With rev-vdW-DF2, we obtain for SiBr adsorbed on Si-terminated TaSi2(10-12) a nearest-neighbour distance from adsorbate Si to surface Si of 2.40 Å, a shortest adsorbate-to-substrate Si–Ta bond distance of 2.66 Å and a r(Si–Br) within the adsorbate of 2.25 Å.

With rev-vdW-DF2, we obtain for SiICH2CHCH2* decomposition to CH2CHCH2* + SiI* on an Si-terminated MnP-type RhSi(011) slab with axes labelled so that b < a < c a d(C–Si) at the transition state for the bond being cleaved of 2.50 Å, a TS imaginary mode frequency with a frozen slab (absolute value) of 94 1/cm, a Bader charge on the adsorbate in the transition state (net) of -0.26 e and a ZPE correction to the forward barrier of -0.03 eV.

With r2SCAN+rVV10, we obtain for CHF3 adsorbed on α-cristobalite SiO2(101) with 4.9 Si-CH3 per nm² (coverage 0.61 per nm², intact) a Q_Bader(adsorbate), net of -0.02 e and a change in vacuum level on adsorption of 0.30 eV.

With r2SCAN+rVV10, we obtain for monoclinic (P21/c) ZrO2 with Gd on 3.12% of the cation sites and Nb on 3.12% of the cation sites (stress-free, one quasi-random Zr30GdNbO64 cell) an effective coordination number of oxygen of 3.4 and an average bond length lav of O of 2.142 Å.